Simulation summary

Formula & Symmetry & Theory & Calculated band gap [eV] \\
\hline
orthorhombic Ag2 Ge1 Mg1 Te4 & No. 42 & TASK & 0.82 \\